{"compound": "CdHgSSe", "space_group": "Ima2", "system": "under biaxial strain of +1% in the (001) plane", "method": "PET-OMAD-S (machine-learned potential)", "energy relative to the unstrained structure [meV atom⁻¹]": 0.612, "average of the two in-plane principal stresses (tension taken as positive) [GPa]": 0.372}
{"compound": "MgBi2O6 (magnesium bismuth oxide)", "space_group": "P-42_1m", "method": "HSE12", "remark": "doubtful: it includes the strain energy of another functional's geometry", "relative energy E_rel (reference: P42/mnm ordering) [meV atom⁻¹]": 122.9}